Calculated properties

Formula; Case; Method; Remark; f-electron spin density integrated over the atomic PAW sphere [electrons]
monoclinic ZrO₂; point defect Cᵢ, charge -1, spin 1/2, about C1 symmetry, nucleus: Zr with 7 O at 2.13 to 2.33 Å and 1 C at 2.19 Å, 2.19 Å from the atom with the most spin; HSE; this charge is never the stable one; 0.001